First-principles data

When C in place of one Ta atom 4.0 Å below the Al-terminated Al3Ta(110) surface (C relaxes off the site) is calculated with rev-vdW-DF2 (remark: this method missed its lab check on pure metals), the substitution energy of C for Ta (C referenced to gas-phase CH<sub>4</sub> minus 2 H<sub>2</sub>, Ta to solid Ta) is 4.29 eV.